We ran r2SCAN on a stack of monoclinic HfO2(010) between W(110) electrodes with 5.6 more O per nm² (interface-1) (remark: one small model of the interface; the same calculation in HSE06 failed its lab check) and found that its conduction band offset between the metal Fermi level and the oxide, E_CBM − E_F is 1.08 eV.